1. Ti3Zr2C2N3 in C2/m, #12: MACE-MPA-0 (machine-learned potential) formation energy per atom -1.40 eV atom⁻¹
2. InGa3AlP5 in Imm2, (100) surface, 3.9 Å film: PBEsol IP 5.43 eV
3. Zn3Ga2Se6 in R3, #146, neutral V_Ga (site 2 of 2), 44-atom supercell, referenced to the pure elements: MACE-MPA-0 (machine-learned potential) defect formation energy 3.59 eV
4. ScPdCu in Cmcm, (100) surface, 4.2 Å film: HSE06 theoretical VBM–CBM gap 0.00 eV
5. VW2Si6(001) in C222, #21, 6.4 Å slab: HSE06 theoretical VBM–CBM gap 0.00 eV
6. beta-U2N3(0001), 5.7 Å slab: HSE06 (remark: doubtful) IP 4.55 eV
7. Co5Cu(11-20) in P-6m2, #187, 4.9 Å slab: HSE06 theoretical VBM–CBM gap 0.00 eV
8. NbTeS in Cm, #8: HSE06+D3(BJ) density of states within about 0.4 eV of the Fermi energy 0.697 states/eV per atom
9. MgTiZn2(110) in Fm-3m, #225, 6.7 Å slab: r2SCAN density of states within about 0.2 eV of the Fermi energy 0.630 states/eV per atom
10. Cd4Se3Te in Amm2, #38, neutral V_Cd (next to 4 Se), cell size N_atoms = 32: r2SCAN mean radial shift ⟨Δr⟩ of the defect's first neighbours (negative if inward) -0.090 Å, maximum change in position of a host atom 0.129 Å
11. V4CrIr5(110) in P4/mmm, #123, 7.6 Å slab: PET-OMat-S (machine-learned potential) surface energy per unit area 2.84 J/m²
12. Al5P2Sb3 in Imm2, #44: MACE-MPA-0 (machine-learned potential) formation energy per atom -0.30 eV atom⁻¹
13. ZnTe in P6_422, #181, Be_Zn, 1 in every 12 substituted: evGW@r²SCAN theoretical largest gap near EF 1.490 eV, theoretical energy gap between occupied and unoccupied states 1.490 eV; vs experimental value: undoped ZnTe (F-43m): band gap 2.26 eV (bulk)
14. Rb2MgMnF6 in P4/mmm, #123, neutral Mn_i, cell size N_atoms = 30: r2SCAN (remark: not the ground state) maximum change in position of a host atom 1.182 Å
15. GaB3N2P2 in Cm, neutral B-on-Ga antisite (3-fold site), 32-atom cell, from the pure elements: MS-B86bl (remark: doubtful: it includes the strain energy of another functional's geometry) defect formation energy -0.29 eV
16. Sc6Te3SeS2 in C2/m, (010) surface, 17.4 Å film: r2SCAN work function Φ 3.13 eV
17. Cs3Ag2Cl3Br2 in Fmmm, #69, Se_Cl (next to 6 Cs), 1 in every 9 substituted: r2SCAN lattice constant a 7.378 Å, b 7.408 Å, unit cell dimension c 27.50 Å, mean dopant–neighbour distance over the 6 closest atoms 3.783 Å, volumetric strain based on volume per atom 0.911 %
18. W2Mo7Pt3 in Pm, Ti substituting for Mo (site 3 of 4), 1 in 14: r2SCAN substitutional energy -0.66 eV
19. Sr2Zr3O8 in C2/m, #12: MACE-MPA-0+D3(BJ) (machine-learned potential) (remark: without LO-TO splitting) top zone-centre optical mode 602 1/cm
20. CoIn(10-11) in P6/mmm, #191, 10.4 Å slab: HISS theoretical VBM–CBM gap 0.00 eV
21. LiYS2 in I4_1/amd, #141: PBEsol volume per atom 19.8 Å³/atom
22. Ta2CoAl3 in P63/mmc, (10-10) surface, 4.4 Å film: PBEsol+SOC magnetization M 0.11 μB/atom
23. Ba2AuTe2F2 in P-4m2, neutral F vacancy (site 1 of 2), 28-atom cell: r2SCAN density of states within about 0.4 eV of the Fermi energy 0.418 states/eV per atom
24. BaPd6Si4 in P-6m2, neutral Si-on-Pd antisite (11-fold site), 33-atom cell: r²SCAN+SOC density of states within about 0.4 eV of the Fermi energy 0.394 states/eV per atom